At the DFT-PBE level, CuPtSTe (I-4m2) (remark: doubtful: it includes the strain energy of another functional's geometry) shows a mixing energy relative to PtCuTe2 and PtCuS2 in the P4/mmm structure of 64.39 meV atom⁻¹. According to DFT-r2SCAN, Pt2Cu2Te3S (I4/mmm) (remark: doubtful: the cell and its end members may not have kept one structure) has a mixing energy relative to PtCuTe2 and PtCuS2 in the P4/mmm structure of 66.89 meV atom⁻¹. According to DFT-PBE, Pt2Cu2TeS3 (I4/mmm) (remark: doubtful: it includes the strain energy of another functional's geometry) has a mixing energy relative to PtCuTe2 and PtCuS2 in the P4/mmm structure of 66.59 meV atom⁻¹.